Calculated properties

Compound	Theory	Remark	Result
elementary step cyclo[C(C(C)(CH₃))CHCHC(CH)CHCH]* + O* -> cyclo[C(C(C)(CH₃))CHCHC(C)CHCH]* + OH* on the Ru(101̄1) surface	harmonic transition-state theory on r2SCAN+rVV10//rev-vdW-DF2	the same calculation in rev-vdW-DF2 missed its lab check on barriers	log10 of the site-normalized forward rate constant in s⁻¹ at unit coverages, 200 °C 0.3; log10 of the site-normalized forward rate constant in s⁻¹ at unit coverages, 300 °C 2.5; log10 of the site-normalized forward rate constant in s⁻¹ at unit coverages, 400 °C 4.1; log10 k_b (s⁻¹ per site, unit coverages) at 300 °C 4.8
elementary step CHOH* + * → CH* + OH* on Mo(111)	harmonic transition-state theory on r2SCAN+rVV10//rev-vdW-DF2	the same calculation in rev-vdW-DF2 missed its lab check on barriers	200 °C forward rate constant, log10(k/s⁻¹) 11.1; 300 °C forward rate constant, log10(k/s⁻¹) 11.5; 400 °C forward rate constant, log10(k/s⁻¹) 11.9; log10 k_b (s⁻¹ per site, unit coverages) at 300 °C -6.0
step in which adsorbed Rh(CH₂CHCH₂)₂ and adsorbed O react to give adsorbed Rh(CH₂CHCH₂)(CH₂CHCH) and adsorbed OH on Rh(111)	harmonic transition-state theory on RPBE//rev-vdW-DF2	-	log10 of the site-normalized forward rate constant in s⁻¹ at unit coverages, 200 °C -1.7; log10 of the site-normalized forward rate constant in s⁻¹ at unit coverages, 300 °C 0.9; log10 of the site-normalized forward rate constant in s⁻¹ at unit coverages, 400 °C 2.7; log10 k_b (s⁻¹ per site, unit coverages) at 300 °C 0.5
reaction (MeCp)* + O* → cyclo[C(CH2)CHCHCHCH]* + OH* on Ir(211)	harmonic transition-state theory on rev-vdW-DF2	this method missed its lab check on barriers	log10 of the site-normalized forward rate constant in s⁻¹ at unit coverages, 200 °C -0.9; log10 of the site-normalized forward rate constant in s⁻¹ at unit coverages, 300 °C 1.4; log10 of the site-normalized forward rate constant in s⁻¹ at unit coverages, 400 °C 3.1; log10 k_b (s⁻¹ per site, unit coverages) at 300 °C -0.3
COOH(a) → CO(a) + OH(a) at the Si-terminated CoSi₂(111) surface	harmonic transition-state theory on rev-vdW-DF2	this method missed its lab check on barriers	200 °C forward rate constant, log10(k/s⁻¹) 6.1; 300 °C forward rate constant, log10(k/s⁻¹) 7.4; 400 °C forward rate constant, log10(k/s⁻¹) 8.3; log10 k_b (s⁻¹ per site, unit coverages) at 300 °C -1.6
surface reaction SiF₄* → SiF₃* + F* on the Si-terminated IrSi(011) surface (axes b < a < c)	harmonic transition-state theory on optB88-vdW//rev-vdW-DF2	the same calculation in rev-vdW-DF2 missed its lab check on barriers	200 °C forward rate constant, log10(k/s⁻¹) 5.1; 300 °C forward rate constant, log10(k/s⁻¹) 6.3; 400 °C forward rate constant, log10(k/s⁻¹) 7.1; log10 k_b (s⁻¹ per site, unit coverages) at 300 °C -3.9; log10 of the probability of reaction per surface impingement from the gas at 300 °C -6.1